Computed values

Crystal & Space group & Case & Theory & Heat of formation [eV/atom] \\
\hline
CoGaAl & Imma, No. 74 & - & r²SCAN & -0.31 \\
Ti2SiO6 & P222 & - & r²SCAN & -3.19 \\
Ti5VN8 & F-43m, No. 216 & - & r²SCAN & -1.47 \\
ScAs3S6 & C2/m, No. 12 & - & r²SCAN+rVV10 & -0.60 \\
Pd3C2 & P31m, No. 157 & - & r²SCAN & 0.18 \\
ordered FeGa1.5Al2.5 & Cmcm, No. 63 & - & r²SCAN & -0.09 \\
CaHfO & P-3m1 & - & r²SCAN & -2.10 \\
MgTaN2 & Pmma, No. 51 & nonmagnetic calculation & r²SCAN & -1.33 \\
barium lutetium tantalate & Fm-3m, No. 225 & nonmagnetic calculation & HSE & -3.29 \\
Bi2IrO5 & C2/c, No. 15 & - & r²SCAN+rVV10 & -1.19 \\
Sr2LaScO5 & C2, No. 5 & - & r²SCAN & -3.40 \\
W3Ni & Pbcm & - & r²SCAN & 0.01 \\
MoGeBi & Cccm, No. 66 & - & r²SCAN+rVV10 & -0.04 \\
ZrFeSi & Pnma, No. 62 & nonmagnetic calculation & r²SCAN & -0.63 \\
In2GeS5 & Imm2 & - & r²SCAN+rVV10 & -0.62 \\
Mo3O5 & Pnma, No. 62 & nonmagnetic calculation & r²SCAN & -1.87 \\